First-principles data

Q: What does PBE give for the trigonal InGa2SbAs2 (11-20) surface (space group No. 156) (4.3 Å thick film)?
A: The electron affinity (EA) is 3.8 eV.